First-principles data

When MgAuGa in P-62m is calculated with r2SCAN, the percent expansion of the a axis for 1% volume expansion is 0.16 and the relative change in cell parameter c (%) for a relative volume change of 1% is 0.68.

We ran r2SCAN on Y4AsP2S in P2/m and found that its phonon cutoff energy is 39 meV.

We ran r2SCAN on AgCuCr4Se8 in F-43m (600 K) and found that its force from third-order IFCs as % of that from second-order IFCs at classical thermal displacements is 28, its 100 × τ_4ph⁻¹/τ_total⁻¹ for heat-carrying modes is 14 and its percentage of lattice thermal conductivity from wave-like tunnelling is 8.

We ran r2SCAN+U on Mg3FeSi2O8 in Pmc2_1 (600 K) and found that its phonon frequency below which 50% of the heat is carried for a grain size of 100 nm is 108 cm⁻¹ and its phonon frequency below which 90% of the heat is carried for a grain size of 100 nm is 331 cm⁻¹.